formula  functional  remark  barrier to phosphorus migration by an interstitial or interstitialcy mechanism along [1-10] [eV]  barrier to phosphorus migration by an interstitial or interstitialcy mechanism along [22-1] [eV]
P diffusion along the Σ9 (114)[1-10] symmetric tilt grain boundary in bcc Mo  GGA-PBEsol  the same calculation in r2SCAN missed its lab check  1.33  3.14